crystal  symmetry  system  functional  remark  result
InZr3N5  P-1  -  DFT-r2SCAN  -  cell volume per atom 13.5 Å³ per atom
zirconium oxide sulfide(110) surface  P213, cubic  -  DFT-r2SCAN  -  surface energy per unit area 0.95 J m-2
Ca2HfH8(11-23) surface  P-3m1, trigonal  -  DFT-r2SCAN  perhaps lowered by a distortion  surface energy per unit area 0.01 J m-2
LaCoNi4  Cmmm  (100) surface  DFT-r2SCAN  -  surface energy per unit area 1.84 J m-2